DFT results

Compound	System	Functional	Remark	Energy released on binding free H and Cl atoms, with the system held at charge 0 throughout [eV]	Binding energy (positive if bound) relative to a free H atom and a free Cl atom (Fermi level at the VBM of Si) [eV]	Binding energy (positive if bound) relative to a free H atom and a free Cl atom (Fermi level at mid-gap of Si) [eV]	Binding energy (positive if bound) relative to a free H atom and a free Cl atom (Fermi level at the CBM of Si) [eV]
an O vacancy with added H and Cl near the interface of Si4O5N2 on Si(001)	0.3 Å into the amorphous Si4O5N2 from interface 1	r²SCAN	one site in one model; its depth differs with its charge; not checked against measurements	5.37	5.37	5.37	5.37